Computed values

With DD-r2SCAN, we obtain for P on O's site in β-Ga2O3 in C2/m (on the O site with 3 Ga neighbours at a mean 1.87 Å, net spin 1 μB at charge +2 and 0 μB at charge +1, in a metastable form at charge +2) (remark: one charge is never the lowest (negative U); such values missed their lab check) an emission width at 0 K (electron capture at charge +2) of 0.58 eV.
Calculations on Y_Zr–Va_O in HfZrO4 in Pc (on the O site with 1 Hf + 2 Zr neighbours at a mean 2.11 Å, net spin 1 μB at charge -2 and 0 μB at charge -3) with DD-r2SCAN (remark: one charge is never the lowest (negative U); the pair isn't bound at some charges; the host also self-traps holes; such values missed their lab check) yield an emission width at 0 K (hole capture at charge -3) of 0.44 eV.
With hybrid DFT (HSE06), we obtain for a Sn_Zn center in cubic ZnTe in F-43m (net spin 0 μB at charge +2 and 1 μB at charge +1) (remark: such values missed their lab check) an emission width at 0 K (electron capture at charge +2) of 0.18 eV and an emission width at 0 K (hole capture at charge +1) of 0.16 eV.
Calculations on Ca_Al–Va_Al in 2H-AlN (net spin 1 μB at charge +1 and 0 μB at charge 0) with DD-r2SCAN (remark: the same atoms are lower as another defect; such values missed their lab check) yield an emission width at 0 K (electron capture at charge +1) of 0.57 eV and an emission width at 0 K (hole capture at charge 0) of 0.44 eV.
With DD-r2SCAN, we obtain for a Bi_Ti center in anatase TiO2 (net spin 0 μB at charge +1 and 1 μB at charge 0) (remark: one charge is never the lowest (negative U); the host also self-traps holes; such values missed their lab check) an emission width at 0 K (hole capture at charge 0) of 0.61 eV.
Calculations on interstitial Ta in alpha-Al2O3 in R-3c (net spin 2 μB at charge -1 and 1 μB at charge -2, in a metastable form at charge -2) with hybrid DFT (HSE06) (remark: one charge is never the lowest (negative U); the spin is unsure; such values missed their lab check) yield an emission width at 0 K (hole capture at charge -2) of 0.65 eV.
With hybrid DFT (HSE06), we obtain for a vacancy of Y in cubic Y2O3 in Ia-3 (on the Y site with 6 O neighbours at a mean 2.28 Å, net spin 1 μB at charge 0 and 0 μB at charge -1) (remark: one charge is never the lowest (negative U); such values missed their lab check) an emission width at 0 K (electron capture at charge 0) of 0.61 eV.
Calculations on Zr on Si's site next to a vacancy of Si in α-quartz SiO2 in P3221 (net spin 1 μB at charge -1 and 0 μB at charge -2) with DFT (r2SCAN) (remark: the same atoms are lower as another defect; it has rearranged away from the named sites; such values missed their lab check) yield an emission width at 0 K (electron capture at charge -1) of 0.68 eV and an emission width at 0 K (hole capture at charge -2) of 0.57 eV.
With DD-r2SCAN, we obtain for As on C's site next to interstitial H in C in Fd-3m (net spin 0 μB at charge +2 and 1 μB at charge +1) (remark: the pair isn't bound at some charges; such values missed their lab check) an emission width at 0 K (electron capture at charge +2) of 1.09 eV.
With DD-r2SCAN, we obtain for Mg_Si–Si_C in 4H-SiC in P63mc (on the quasi-cubic site of C and the quasi-cubic site of Si, net spin 1 μB at charge -1 and 0 μB at charge -2) (remark: the pair isn't bound at some charges; such values missed their lab check) an emission width at 0 K (electron capture at charge -1) of 0.37 eV and an emission width at 0 K (hole capture at charge -2) of 0.37 eV.
With HISS, we obtain for a Bi_Si center in orthorhombic Si2N2O in Cmc21 (net spin 0 μB at charge +1 and 1 μB at charge 0) (remark: such values missed their lab check) an emission width at 0 K (electron capture at charge +1) of 0.53 eV and an emission width at 0 K (hole capture at charge 0) of 0.56 eV.
With DFT (r2SCAN), we obtain for a Tc_Si center in β-Si3N4 in P63/m (net spin 0 μB at charge -1 and 1 μB at charge -2) (remark: such values missed their lab check) an emission width at 0 K (hole capture at charge -2) of 0.53 eV.
Calculations on an Au_Zr center in baddeleyite (ZrO2) (net spin 1 μB at charge -2 and 0 μB at charge -3, in a metastable form at charge -3) with DD-r2SCAN (remark: such values missed their lab check) yield an emission width at 0 K (electron capture at charge -2) of 0.46 eV.
With hybrid DFT (HSE06), we obtain for an Au_Zn center in wurtzite ZnO in P63mc (net spin 1 μB at charge +2 and 0 μB at charge +1) (remark: such values missed their lab check) an emission width at 0 K (electron capture at charge +2) of 0.39 eV.
Calculations on As_N–Va_N in wurtzite GaN in P63mc (net spin 0 μB at charge +1 and 1 μB at charge 0, in a metastable form at charge +1) with DFT (r2SCAN) (remark: such values missed their lab check) yield an emission width at 0 K (hole capture at charge 0) of 0.37 eV.
With HISS, we obtain for Mg_Zn–N_O in monoclinic InGaZnO4 in P2/m (with its cations ordered, on the O site with 2 Ga + 2 Zn neighbours at a mean 2.03 Å, net spin 1 μB at charge 0 and 0 μB at charge -1) (remark: the pair isn't bound at some charges; such values missed their lab check) an emission width at 0 K (hole capture at charge -1) of 0.51 eV.
With hybrid DFT (HSE06), we obtain for an As_i center in zinc-blende GaAs (net spin 0 μB at charge +1 and 1 μB at charge 0, in a metastable form at charge +1) (remark: such values missed their lab check) an emission width at 0 K (electron capture at charge +1) of 0.12 eV and an emission width at 0 K (hole capture at charge 0) of 0.11 eV.
With DD-r2SCAN, we obtain for a Mn_Mg center in periclase (MgO) (net spin 4 μB at charge +1 and 5 μB at charge 0) (remark: such values missed their lab check) an emission width at 0 K (electron capture at charge +1) of 0.90 eV and an emission width at 0 K (hole capture at charge 0) of 0.73 eV.
With HISS, we obtain for a vacancy of W in 2H-WS2 in P63/mmc (net spin 0 μB at charge 0 and 1 μB at charge -1) (remark: such values missed their lab check) an emission width at 0 K (hole capture at charge -1) of 0.10 eV.
Calculations on an Os_Sn center in rutile SnO2 (net spin 3 μB at charge +1 and 2 μB at charge 0) with DFT (r2SCAN) (remark: such values missed their lab check) yield an emission width at 0 K (hole capture at charge 0) of 0.44 eV.
With hybrid DFT (HSE06), we obtain for Sb on Cd's site in zinc-blende CdTe in F-43m (net spin 1 μB at charge +2 and 0 μB at charge +1) (remark: such values missed their lab check) an emission width at 0 K (electron capture at charge +2) of 0.14 eV.
Calculations on Ge_Si–Pt_Si in diamond cubic Si in Fd-3m (net spin 1 μB at charge +1 and 0 μB at charge 0) with DD-r2SCAN (remark: the spin is unsure; the pair isn't bound at some charges; such values missed their lab check) yield an emission width at 0 K (hole capture at charge 0) of 0.10 eV.
With DD-r2SCAN, we obtain for As on O's site in bixbyite In2O3 in Ia-3 (net spin 1 μB at charge +2 and 0 μB at charge +1) (remark: it has rearranged away from the named sites; one charge is never the lowest (negative U); the host also self-traps holes; such values missed their lab check) an emission width at 0 K (hole capture at charge +1) of 0.41 eV.
Calculations on a vacancy of O in cubic Sc2O3 in Ia-3 (net spin 0 μB at charge 0 and 1 μB at charge -1) with hybrid DFT (HSE06) (remark: such values missed their lab check) yield an emission width at 0 K (hole capture at charge -1) of 0.53 eV.